{"formula": "Mg3PdO2(BO3)2", "sg": "C2/m, No. 12", "xc": "r2SCAN", "wavenumber ν̃ of the most intense IR line [cm⁻¹]": 1131, "intensity of the strongest infrared line [km/mol]": 2386, "total integrated IR intensity [km/mol]": 10112, "wavenumber of the highest-lying longitudinal polar phonon [cm⁻¹]": 1483}
{"formula": "Sr4CaS5", "sg": "I4/mmm, No. 139", "case": "valence-band holes", "xc": "r²SCAN with spin–orbit coupling", "Seebeck coefficient S at T = 300 K and doping concentration 1e+18 cm⁻³ [μV/K]": 544, "Seebeck coefficient S at T = 300 K and doping concentration 1e+19 cm⁻³ [μV/K]": 348, "Seebeck coefficient S at T = 300 K and doping concentration 1e+20 cm⁻³ [μV/K]": 170, "Seebeck coefficient S at T = 300 K and doping concentration 1e+21 cm⁻³ [μV/K]": 59}
{"formula": "Ba2Ti7O16", "sg": "R-3", "xc": "r2SCAN", "minimum Ti–O interatomic distance [Å]": 1.92, "minimum Ba–O interatomic distance [Å]": 2.60}
{"formula": "Cs2ZrSe3", "sg": "Cmcm", "case": "holes", "xc": "r²SCAN with spin–orbit coupling", "Seebeck coefficient S at T = 900 K and doping concentration 1e+18 cm⁻³ [μV/K]": 696, "Seebeck coefficient S at T = 900 K and doping concentration 1e+19 cm⁻³ [μV/K]": 498, "Seebeck coefficient S at T = 900 K and doping concentration 1e+20 cm⁻³ [μV/K]": 300, "Seebeck coefficient S at T = 900 K and doping concentration 1e+21 cm⁻³ [μV/K]": 113}
{"formula": "MgCr2SnSe6", "sg": "R3, No. 146", "xc": "r2SCAN", "frequency of the highest phonon mode [cm⁻¹]": 275, "maximum longitudinal phonon frequency at the Gamma point [cm⁻¹]": 275, "average phonon frequency ⟨ω⟩ [cm⁻¹]": 165, "Debye temp. (from avg. phonon frequency) [K]": 316, "width of the largest phonon bandgap [cm⁻¹]": 11, "zero-point energy correction [meV atom⁻¹]": 30.6}
{"formula": "Ge3O4", "sg": "Pbam", "case": "at 600 K", "xc": "r2SCAN", "median velocity of phonons carrying heat along the best-conducting direction [km s⁻¹]": 2.8, "median τph (heat carriers, highest-κ direction) [ps]": 3.9}
{"formula": "ZrCuSiAs-type LaZnAsO", "case": "valence-band holes", "xc": "r²SCAN with spin–orbit coupling", "remark": "The undoped crystal's own electrons and holes change the coefficient by 10 μV/K or more up to 10¹⁸ per cm³ at 900 K, and the second set's often at heavier doping and lower temperature too. Those values hang on the gap, and on giving electrons and holes the same relaxation time. r2SCAN usually makes a gap too narrow. HSE06 gives these bands a gap of 1.21 eV", "Seebeck coefficient S at T = 600 K and doping concentration 1e+18 cm⁻³ [μV/K]": 594, "Seebeck coefficient S at T = 600 K and doping concentration 1e+19 cm⁻³ [μV/K]": 399, "Seebeck coefficient S at T = 600 K and doping concentration 1e+20 cm⁻³ [μV/K]": 220, "Seebeck coefficient S at T = 600 K and doping concentration 1e+21 cm⁻³ [μV/K]": 80}
{"formula": "SrAlGeF", "sg": "P4/nmm, No. 129", "xc": "r2SCAN", "average Sr vibrational frequency ωav [cm⁻¹]": 123, "average Al vibrational frequency ωav [cm⁻¹]": 259, "average Ge vibrational frequency ωav [cm⁻¹]": 152, "average F vibrational frequency ωav [cm⁻¹]": 250}
{"formula": "Sc6TeO12", "sg": "R-3, No. 148", "xc": "r2SCAN", "root-mean-square displacement of Sc along one axis at 298 K [Å]": 0.066, "root-mean-square displacement of Te along one axis at 298 K [Å]": 0.049, "root-mean-square displacement of O along one axis at 298 K [Å]": 0.076}
{"formula": "Zn2GaPN4", "sg": "I-4, No. 82", "xc": "r2SCAN", "largest longitudinal piezoelectric stress constant [C/m²]": 0.55, "longitudinal d_max [pC/N]": 1.9, "maximum shear piezoelectric coefficient d [pC/N]": 3.4, "absolute value of the hydrostatic piezoelectric modulus dh [pC/N]": 0.0, "piezoelectric voltage constant g33 maximized over crystal orientation [mV m/N]": 20.7, "maximum thickness-mode electromechanical coupling coefficient k_t² [%]": 0.9}
{"formula": "HfZr5", "sg": "P6/mmm, No. 191", "xc": "r2SCAN", "a-axis resistivity at 300 K [μΩ·cm]": 39, "ρ (I ∥ c) at 300 K [μΩ·cm]": 36}
{"formula": "VOF3", "sg": "P21/c", "case": "holes", "xc": "HSE06 with spin–orbit coupling", "remark": "The holes are so heavy that they may hop rather than move in bands, which the calculation assumes", "Seebeck coefficient S at T = 900 K and doping concentration 1e+18 cm⁻³ [μV/K]": 901, "Seebeck coefficient S at T = 900 K and doping concentration 1e+19 cm⁻³ [μV/K]": 703, "Seebeck coefficient S at T = 900 K and doping concentration 1e+20 cm⁻³ [μV/K]": 504, "Seebeck coefficient S at T = 900 K and doping concentration 1e+21 cm⁻³ [μV/K]": 306}
{"formula": "β-CrPO4", "sg": "Cmcm, No. 63", "case": "at 600 kelvin", "xc": "r²SCAN+U", "phonon frequency at which cumulative κ_lat reaches 50% of the total [cm⁻¹]": 114, "phonon frequency at which cumulative κ_lat reaches 90% of the total [cm⁻¹]": 279}
{"formula": "lithium niobate-type MgTiO3", "xc": "r2SCAN", "average on-site IFC (Mg) [N/m]": 169, "average on-site IFC (Ti) [N/m]": 396, "average on-site IFC (O) [N/m]": 218}
{"formula": "La2Ag2O2SeS", "sg": "P4mm", "xc": "r2SCAN", "wavenumber ν̃ of the most intense IR line [cm⁻¹]": 293, "intensity of the strongest infrared line [km/mol]": 2707, "total integrated IR intensity [km/mol]": 5623, "wavenumber of the highest-lying longitudinal polar phonon [cm⁻¹]": 531}
{"formula": "Ca2CoNbO6", "sg": "P2_1/c, No. 14", "case": "at 300 kelvin", "xc": "r²SCAN+U", "third- to second-order force ratio F3/F2 in percent at classical thermal displacements": 14, "four-phonon percentage of the total scattering rate of heat-carrying phonons": 7, "100 × κC/(κP + κC)": 7}